Computed values

We ran LAK on r2SCAN geometries on the O atom (of those within 4 Å) whose 1s level changes most at an O vacancy holding one H (charge +1) in amorphous In-Ga-Zn oxide (In:Ga:Zn = 10:1:1) (remark: such values missed their lab check; a learned potential made the glass) and found that its ¹⁷O C_Q magnitude (mean of 12 sites) is 2.52 MHz, its smallest magnitude of C_Q = e²qQ/h for ¹⁷O among 12 sites is 1.21 MHz, its largest absolute ¹⁷O quadrupole coupling constant C_Q among 12 sites is 5.08 MHz, its spread (1 s.d.) in the absolute value of the nuclear quadrupole coupling constant C_Q of ¹⁷O among 12 sites is 1.29 MHz, its size of the quadrupole coupling C_Q of ¹⁷O (mean over the 3 sites where it's bonded to 3 In) is 3.77 MHz and its size of the quadrupole coupling C_Q of ¹⁷O (mean over the 3 sites where it's bonded to 4 In) is 2.10 MHz. We ran ωB97M-V//ωB97X-D3(BJ) on the electron-induced cleavage of a free Rh(SiH3)(CO)2 molecule into neutral Rh(SiH3)(CO), the CO⁺ fragment ion and 2 outgoing electrons (remark: not checked against measurements) and found that its minimum energy thermochemically required for the reaction at 0 K is 15.66 eV. We ran r²SCAN on an O atom (bonded to 3 Ga; 3.58 Å from the defect) at interstitial H (charge +1; as a hydroxyl; nearest metals Ga at 2.3 Å, Ga at 2.4 Å, Ga at 2.5 Å, Ga at 2.5 Å and Ga at 3.1 Å) in amorphous Ga-Zn-O with Ga:Zn = 5:1 (remark: such values missed their lab check; a learned potential made the glass) and found that its ¹⁷O NMR quadrupolar coupling parameter C_Q is 5.11 MHz and its electric-field-gradient (EFG) asymmetry η is 0.12. When Cu in fcc Al at the Σ = 11 symmetric tilt boundary, GB plane (113), rotation axis [1-10] (substitutional at an Al site 2.5 Å from the GB plane, one solute per 0.93 nm²) is calculated with r²SCAN (remark: this method missed its lab check), the solute binding energy relative to a substitutional site in bulk Al, negative if bound is 0.05 eV. When cubic W (Im-3m) (under (112)[11-1] shear, all other stress components relaxed) is calculated with GGA-PBEsol (remark: past the first instability in r2SCAN), the shear stress based on instantaneous area at a shear strain γ of 31.5% is 26.6 GPa, the shear stress based on instantaneous area at a shear strain γ of 35% is 27.3 GPa, the shear stress based on instantaneous area at a shear strain γ of 38.5% is 27.3 GPa and the shear stress based on instantaneous area at a shear strain γ of 42% is 26.4 GPa. When the breaking of the silicon-silicon bond in Si(SiH3)2(OH)-SiH3 (a molecular model of silicon) by the HF2⁻ ion in water (3 additional explicit water molecules, 1 M etchant, associative mechanism) is calculated with ωB97M-V/C-PCM//B3LYP-D4 (remark: this method missed its lab check; rough, as its top isn't a saddle), the activation free energy at 25 °C (largest rise from the reactants or any earlier minimum) is 73.1 kJ mol⁻¹ and the log10 of the Eyring rate constant per bond (s⁻¹) at 25 °C and 1 M etchant is 0.0. We ran ωB97M-V/SMD//B3LYP-D4 on H3O⁺-mediated Si–O bond hydrolysis in Si(OH)2F–OSiH3 (SiO2 cluster model) in aqueous solution (no further explicit waters, etchant at 1 mol/L, associative path) (remark: this method missed its lab check; with so few waters the separated reactants lie too high, so the etchant seems too reactive) and found that its complexation free energy at 25 °C (reactant complex minus separated reactants) is 7.5 kJ mol⁻¹, its first transition-state free energy with respect to infinitely separated reactants (silicon–oxygen bond formation and hydrogen transfer, 25 °C) is 82.3 kJ mol⁻¹, its Gibbs free energy of the intermediate (adduct) relative to the separated reactants at 25 °C is 53.6 kJ mol⁻¹, its G_rel(TS2) at 25 °C (Si–O bond rupture, isolated reactants = 0) is 82.8 kJ mol⁻¹ and its Gibbs energy ΔG of the post-reactive complex relative to the reactants at infinite separation (25 °C) is 42.5 kJ mol⁻¹. We ran rev-vdW-DF2 on CH3C(CH3)C(CH3)CH3 adsorbed on Ru(10-11) and found that its minimum bond length from adsorbed-species carbon to surface ruthenium is 2.22 Å and its longest intra-adsorbate C-C bond length is 1.52 Å. We ran scalar-relativistic r2SCAN on a neutral Li atom interacting with a neutral Si atom in vacuum (lowest-energy state found, separate α and β spatial orbitals) and found that its expectation value of the S² operator with the atoms 0.25 Å apart is 0.76, its expectation value of the S² operator with the atoms 0.3 Å apart is 0.78, its expectation value of the S² operator with the atoms 0.35 Å apart is 0.78, its expectation value of the S² operator with the atoms 0.4 Å apart is 0.78, its expectation value of the S² operator with the atoms 0.45 Å apart is 0.78 and its expectation value of the S² operator with the atoms 0.5 Å apart is 0.78. When a substitutional silicon impurity at the phosphorus site in InP (charge -1, atom: Si with 4 In at 2.53 Å, part of the defect) is calculated with r²SCAN, the net Bader charge on Si in the ground state is -0.34 e. When the reaction Si-O + H2O → Si-OH + H-O of one molecule with one Si-O bond in a-La2Si2O7 (for cleavage of an individual 1.59 Å Si–O bond chosen for a low-lying transition state, target Si bearing 4 O, departing O shared by 1 Si and 2 La at 105° and 141° to that bond) is calculated with r2SCAN+rVV10 (remark: barely checked against measurements; a learned potential made the glass; other bonds change too; probably about 0.2 eV too low, to judge by coupled cluster on molecules; the search is unsure in glasses with a metal; includes the molecule's move from another atom, where it may react more easily; the attacked bond doesn't fully break; a higher saddle may lie on the way), the barrier to reaction from the molecule's energetically most favourable state beside the bond is 0.72 eV. We ran transition-state theory on ωB97M-V//r2SCAN+rVV10 on the reaction OH* + CF3COOH → O2CCF3* + H2O on OH-terminated amorphous HfO2 (6.7 OH nm⁻²) (1.19 nm² slab cell, gas phase at 10 Pa) (remark: r2SCAN+rVV10 missed its lab check on sticking probabilities; an upper limit; no saddle was found; one patch of a glass that a learned potential made; with estimated vibrations) and found that its log10 of net reaction events per site per second at 150 °C, disregarding competing reactions is 4.4, its log10 of net reaction events per site per second at 250 °C, disregarding competing reactions is 4.3, its log10 of net reaction events per site per second at 350 °C, disregarding competing reactions is 4.3 and its log10 of net reaction events per site per second at 450 °C, disregarding competing reactions is 4.3. When an O vacancy in amorphous In-Ga-Zn oxide (In:Ga:Zn = 3:2:1) (mean over 3 sites with 2 In + 1 Ga + 1 Zn around the O site) is calculated with HSE (remark: a learned potential made the glass; not checked against measurements; the RPA puts such levels lower in energy; some of its traps are shallow in r2SCAN, and may ionise in a larger cell), the (+2/0) level's depth below the conduction band minimum is -0.37 eV. When the reaction aniline → NHPh* + H* (by N-H scission) on clean Pt(111) (1.07 nm² slab cell, gas phase at 10 Pa) is calculated with transition-state theory on r2SCAN+rVV10 (remark: this method missed its lab check on sticking probabilities; its electronic state is in doubt), the Arrhenius activation energy for reaction from the adsorbed state (250 °C) is 0.88 eV, the log10(A / s⁻¹) for the reaction from the adsorbed state at 250 °C is 12.5, the decadic logarithm of the rate coefficient in s⁻¹ for reaction out of the adsorbed state at 250 °C is 4.0, the log10 of the back-reaction rate constant in s⁻¹ at 250 °C is 8.7 and the log10 of the fraction of impinging molecules that react at 250 °C is 0.0. When Ru(EtCp)2 adsorbed on bare bixbyite In2O3(111) (adsorbed as the whole molecule, 0.56 per square nanometre) is calculated with rev-vdW-DF2//r2SCAN+rVV10 (remark: not checked against measurements), the adsorption energy, defined as E(adsorbate/surface) − E(surface) − E(free adsorbate) is -1.08 eV. When the carbon–fluorine complex (C_O–F_i) in quartz (SiO2) (P3221) (charge -1, atom: C with 1 F at 1.46 Å and 2 Si at 1.74 Å, part of the defect) is calculated with HSE06 ΔSCF on r2SCAN geometries (remark: such values missed their lab check), the C 1s core-level shift with respect to C_Si in the 0 charge state is -10.23 eV. When an O atom (bonded to 1 In and 3 Zn; 3.33 Å from the defect) at interstitial H (charge +1; as a hydroxyl; nearest metals Zn at 2.2 Å, Ga at 2.5 Å, Ga at 2.8 Å, Zn at 2.8 Å and In at 3.0 Å) in amorphous mixed oxide of indium, gallium and zinc in the atomic proportions 3:1:2 is calculated with r²SCAN (remark: such values missed their lab check; a learned potential made the glass), the ¹⁷O NMR quadrupolar coupling parameter C_Q is -2.12 MHz and the electric-field-gradient (EFG) asymmetry η is 0.75. When antipolar orthorhombic (Pbca) ZrO2 with Sc on 6.25% of the cation sites and compensating vacancies on 1.56% of the O sites (clamped to the polar phase's (111) plane at -2% biaxial strain, in its own lowest orientation, one quasi-random Zr30Sc2O63 cell) is calculated with HSE06 on r2SCAN+rVV10 geometries (remark: not checked against measurements), the energy relative to the polar o-phase (Pca2_1) film is -9.4 meV per formula unit. We ran r2SCAN+rVV10 on the reaction Hf(OiPr)4 → C12H27HfO4* + H* (by C-H scission; Hf(OiPr)4 = tetraisopropoxohafnium) on bare Cu(111) (1.48 nm² cell) (remark: not checked against measurements) and found that its energy change of reaction from isolated reactants to adsorbed products is -1.32 eV. We ran LAK + defect scattering theory on nitrogen in an interstitial position in rhombohedral Al5Mo (R-3c) (remark: not checked against measurements) and found that its Tr(Δρ_0)/(3c) (c → 0) is 20.6 μΩ cm per at.%. We ran DFT-LDA on P21/c Hf0.5Zr0.5O2 with 3.12% of the cations replaced by Ca, charge-balanced by O vacancies at 1.56% site concentration (coherent with the (001) plane of the polar phase at 0% biaxial strain, in its own most stable orientation, one SQS supercell (Zr16Hf15CaO63)) (remark: not checked against measurements) and found that its mean static dielectric constant at fixed strain is 18.2, its ε_⊥ at constant strain (long axis ∥ film normal, twofold axis in the film plane) is 15.2, its ⟨ε_∞⟩ is 5.10, its lowest principal low-frequency permittivity at constant strain, electronic plus ionic is 15.0, its intermediate principal value of the clamped static dielectric tensor is 19.4 and its greatest principal value of the static relative permittivity tensor at zero strain change is 20.2. We ran RPBE//PBE0-D3(BJ) on the gas-phase reaction MoOI4 → MoI4 + O (remark: not checked against measurements) and found that its molar enthalpy of reaction at 298 K is 487.0 kJ mol⁻¹. When gaseous Sn(vinyl)3⁺ (singlet, cation of: trivinyltin) is calculated with ωB97X-D3(BJ), the ZPVE is 3.464 eV. When Si on Hf's site next to interstitial O in HfZrO4 (Pc) (polar orthorhombic phase, Hf and Zr in alternate (001) planes, charge +2, on the O site with 2 Hf at 2.13 to 2.25 Å and 2 Zr at 2.13 to 2.26 Å, atom: O with 1 O at 1.47 Å, 1 Si at 1.74 Å, 1 Zr at 2.44 Å and 1 Hf at 2.89 Å, part of the defect) is calculated with r2SCAN ΔSCF (remark: such values missed their lab check), the O 1s core-level shift with respect to the site-averaged pristine bulk value is 3.49 eV, the O 1s initial-state CLS vs. site-averaged O in the defect-free host is 3.29 eV and the screening contribution to the O 1s binding-energy shift vs. the oxygen site average in the pristine crystal is 0.20 eV. We ran ωB97X-D3(BJ) on gaseous Sn(SiH3) (name: (silyl)tin) and found that its ZPVE is 0.642 eV, its lowest normal-mode frequency (harmonic) is 280 cm-1 and its highest harmonic frequency ω_max is 2213 cm-1. When a vacant yttrium site in cubic Y2O3 (charge -2, spin 1/2, on the Y site with 6 O at a mean 2.28 Å, about C1 symmetry, nucleus: O with 3 Y at 2.29 to 2.41 Å, with the most spin) is calculated with PBEsol on HSE06 geometries (remark: this charge is never the stable one), the a_iso(¹⁷O) is -19.6 MHz, the anisotropic ¹⁷O hyperfine coupling constant b (A∥ = a + 2b) is -86.4 MHz, the ¹⁷O quadrupole coupling constant is -10.4 MHz and the N↑ − N↓ in the atom's Voronoi cell is 0.613 electrons. When the Ru_Nb defect 4.1 Å beneath the Si-terminated (10-12) surface of NbSi2 is calculated with rev-vdW-DF2, the Ru z-coordinate relative to the top atoms of the clean slab (positive towards vacuum) is -4.18 Å, the displacement Δr of Ru from its nominal lattice site is 0.06 Å, the distance between Ru and the closest Si atom is 2.57 Å, the net Bader charge of Ru is -0.58 e and the maximum displacement of the host atoms is 0.09 Å. We ran HSE06 on r2SCAN geometries on an In atom (bonded to 5 O; 3.74 Å from the defect) at interstitial H (charge -1; as H on metal; nearest metals Zn at 1.6 Å, In at 1.8 Å, In at 3.0 Å, Ga at 3.2 Å and In at 3.2 Å) in amorphous mixed oxide of indium, gallium and zinc in the atomic proportions 4:1:1 (remark: such values missed their lab check, which had only other elements; a learned potential made the glass; usually not the lowest form at this charge) and found that its C_Q(¹¹⁵In) is 336 MHz. When monoclinic (P21/c) ZrO2 with Gd on 6.25% of the cation sites and compensating vacancies on 1.56% of the O sites (clamped to the polar phase's (001) plane at +1% biaxial strain, in its own lowest orientation, one quasi-random Zr30Gd2O63 cell) is calculated with r²SCAN (remark: not checked against measurements), the shortest cell edge in the pseudocubic setting is 5.150 Å, the intermediate pseudo-cubic cell parameter is 5.308 Å and the pseudocubic long-axis length is 5.345 Å. When Ti at the Σ3 (110) twist grain boundary in bcc Mo (one solute atom per 0.84 nm²) is calculated with r²SCAN (remark: this method missed its lab check), the segregation energy at the most stable site, relative to a substitutional site in bulk Mo (negative = favorable segregation) is 0.12 eV. We ran ωB97M-V//PBE0-D3(BJ) on the gas-phase reaction AlCl3 + H2O → AlCl2(OH) + HCl (remark: not checked against measurements) and found that its reaction enthalpy change, ΔH_rxn (298 K) is 15.1 kJ mol⁻¹, its Gibbs energy change on reaction at 298 K and 1 bar is 13 kJ mol⁻¹, its Gibbs energy change on reaction at 500 K and 1 bar is 11 kJ mol⁻¹ and its Gibbs energy change on reaction at 700 K and 1 bar is 8 kJ mol⁻¹. When an O atom (bonded to 3 Hf at 2.04 to 2.14 Å; 6.1 Å into the amorphous HfO2 from the interface) in a stack of HfO2 on gallium-terminated (001) GaAs is calculated with PBEsol ΔSCF on HSE06 geometries (remark: atoms' shifts narrowly missed their lab check; one small model of the interface), the O 1s core-level shift with respect to the mean binding energy in the a-HfO2 interior is 0.28 eV, the initial-state O 1s core-level shift with respect to the average line position inside the a-HfO2 is 0.27 eV and the O 1s final-state shift vs. the mean BE inside the a-HfO2 layer is 0.01 eV.